First-principles data

Calculations on an O vacancy with added 2 H near the interface of Al2O3 on In0.5Ga0.5As(110) (0.3 Å into the amorphous Al2O3 from interface 1, the upper (110) face of In0.5Ga0.5As against Al2O3) with HISS (remark: one site in one model; includes a wider rearrangement of the stack; not checked against measurements) yield a passivation energy gain relative to 2 free H atoms (positive = bound), for charge 0 both with and without the added atoms of 3.10 eV, an E_bind (positive = bound) referenced to 2 H atoms in vacuum, EF = (E_VBM + E_CBM)/2 of In0.5Ga0.5As of 4.62 eV and an energy to remove 2 H atoms to the free-atom limit, Fermi level at the bottom of the In0.5Ga0.5As conduction band of 3.79 eV.
With HSE06, we obtain for complex of one oxygen vacancy and 2 hydrogen atoms near the a-HfO2/a-Al2O3 interface (within non-crystalline Al2O3, 0.1 Å from interface no. 1) (remark: one site in one model; a nearby site is lower; a lower state of another sort isn't counted; not checked against measurements) a passivation energy gain relative to 2 free H atoms (positive = bound), for charge +1 both with and without the added atoms of 4.35 eV.
With r2SCAN, we obtain for complex of one oxygen vacancy and 2 hydrogen atoms near the a-SiO2/a-InGaZnO4 interface (within non-crystalline InGaZnO4, 2.2 Å from interface no. 2) (remark: one site in one model; the defect moves or rebonds away from this site; an unsure charge correction; a lower structure may be missing; the passivant doesn't stay bonded at the defect; includes a wider rearrangement of the stack; not checked against measurements) a passivation energy gain relative to 2 free H atoms (positive = bound), for charge +2 both with and without the added atoms of 5.42 eV.